{"compound": "ZnAl4Sb4Te", "space_group": "R3m", "method": "HSE06 hybrid DFT", "remark": "doubtful: it includes the strain energy of another functional's geometry", "E_f [eV atom⁻¹]": -0.3}
{"compound": "Ta₂CSeTe", "space_group": "No. 156", "method": "BEEF-vdW", "E_f [eV atom⁻¹]": -0.6}
{"compound": "Hf₂FeN", "space_group": "No. 160", "method": "TM", "remark": "doubtful: it includes the strain energy of another functional's geometry", "E_f [eV atom⁻¹]": -0.8}
{"compound": "C13H10N4Te5", "space_group": "C2", "method": "r2SCAN+D3(BJ)-ATM", "E_f [eV atom⁻¹]": 0.1}